Computed values

[r2SCAN] CdAlSbS [Pca21]: density ρ = 4.50 g/cm^3, energy relative to competing phases = 31 meV atom⁻¹, cohesive energy (E_coh) = 3.11 eV atom⁻¹
[HSE06, as a correction to r2SCAN+rVV10] (0001) Ta₃TeI₃Br₄ surface [P3m1] (remark: from the mean of two unlike faces): ionisation energy calculated with HSE06 = 5.35 eV, HSE06 electron affinity = 3.93 eV
[r2SCAN] Fe₁₄GaSi [P4/mmm]: volume = 12.0 Å³/atom
[r2SCAN+U] Ag3V4O12 [P2/c]: density ρ = 4.34 g/cm^3, energy relative to competing phases = 26 meV atom⁻¹
[r2SCANh] Ga₃₁O₄₅(BO₃) [P1]: total magnetic moment per atom = 0.00 μ_B/atom
[r2SCAN] Ba₇Sb₃O₂ [I4/mmm]: volume = 34.7 Å³/atom
[r2SCAN+rVV10] (101̄4) YTaC₂ surface [R3̄m]: work function φ = 3.77 eV
[r2SCAN] Y5In2O [Pnma] (remark: the magnetic order is undecided): total magnetic moment per atom = 0.13 μ_B/atom